First-principles data

CdZnSeTe [R3m], (112̄0) surface, 6.4 Å thick film; WC; valence band maximum below the vacuum level: 5.46 eV